Calculated properties

LaAu4Zn9 (space group I4/mcm, #140); r2SCAN; average Bader volume of La: 23.6 Å³; average Bader volume of Au: 22.5 Å³; average Bader volume of Zn: 13.4 Å³
NaTlP2O6 (space group C2/c, #15); r2SCAN; average Bader volume of Na: 10.0 Å³; average Bader volume of Tl: 27.3 Å³; average Bader volume of P: 3.1 Å³; average Bader volume of O: 17.4 Å³